Q: What does r²SCAN give for interstitial Cu in NiPt3Si4 (space group P21/m) (remark: with one Ni atom pushed out of its site)?
A: The V(host + one Cu atom) − V(host) is 13.8 Å³.